Formula & Symmetry & System & Method & Remark & Result \\
\hline
lanthanum yttrium oxide (LaYO3) & P3m1, no. 156 & ε_biax = +2% in the (0001) plane & PBE0@PBE & - & calculated band gap 6.51 eV \\
La2Mn3Ir3Ge4 & P2/m, no. 10 & ε_biax = +1.5% in the (001) plane & PBEsol & - & density of states within about 0.4 eV of the Fermi level 0.658 states/eV per atom; spin polarisation near the Fermi level -39.68 %; largest spin moment on one atom 2.582 μB; mean in-plane stress, positive in tension 3.735 GPa \\
ordered Sc0.5In0.5N & Pm, no. 6 & - & PBEsol & - & calculated smallest direct gap 1.543 eV \\
Hf6Co7Al16 & Fm-3m & - & PBE & - & formation energy -0.55 eV per atom \\
sulfur (S) & P3121, no. 152 & - & MACE-MPA-0 (machine-learned potential) & doubtful: it relaxed to a cell whose proportions differ from the given one's by over 8% & lowest optical phonon at the zone centre (negative if imaginary) 70.06 cm⁻¹ \\
ordered WS0.75Se1.25 & Cm, no. 8 & Cm-ordered, unlike-pair fraction 55% & PET-OMat-S (machine-learned potential) & doubtful: it includes the strain energy of another functional's geometry & formation energy -0.64 eV per atom \\
GaAlN2 & P3m1 & - & SevenNet-0+D3(BJ) (machine-learned potential) & - & volume 10.9 Å³ per atom \\
Li2NaSb & Fm-3m, no. 225 & in the unit cell of Li2NaBi & SCAN & doubtful; without LO-TO splitting & highest zone-center phonon frequency 323 cm⁻¹ \\